Simulation summary

crystal & symmetry & system & theory & remark & result \\
\hline
tantalum(IV) carbide & #225 & Bi diffusing by the vacancy mechanism, substitutional on the C site, paired with V_C & RPBE on r2SCAN geometries & not checked against measurements; activation energies built on it missed their lab check & migration barrier (in all three dimensions) 3.70 eV; top of the highest hop in which the guest moves (above the lowest guest-vacancy pair) 3.50 eV \\
molybdenum monophosphide & #187 & K diffusing by the vacancy mechanism, substitutional on the Mo site, paired with V_Mo & DFT-r2SCAN & not checked against measurements; a structure wasn't relaxed in its final electronic state; an upper bound; activation energies built on it missed their lab check & migration barrier (within the (001) plane) 3.97 eV; upper bound on the migration barrier (in all three dimensions) 5.39 eV; top of the highest hop in which the guest moves (above the lowest guest-vacancy pair) 0.56 eV \\
diffusion of the interstitial F along the Σ9 (221)[1-10] symmetric tilt grain boundary in CsCl-type NiAl & - & - & RPBE & not checked against measurements & migration barrier (along [1-10]) 0.66 eV; migration barrier (along [11-4]) 2.16 eV; migration barrier in the easiest direction minus the bulk's 0.35 eV; migration barrier in the easiest direction minus the bulk's, plus the segregation energy -1.76 eV \\
molybdenum hemicarbide & #60 & La diffusing by the vacancy mechanism, substituting for Mo, with an Mo vacancy partner, cell setting a < c < b & DFT-r2SCAN & not checked against measurements; activation energies built on it missed their lab check & migration barrier (along [20-1]) 4.83 eV; upper bound on the migration barrier (in all three dimensions) 4.95 eV; top of the highest hop in which the guest moves (above the lowest guest-vacancy pair) 3.90 eV \\